Simulation summary

With DFT (LDA), we obtain for Ag7Sn (Fm-3m) a ΔHf of 0.00 eV atom⁻¹.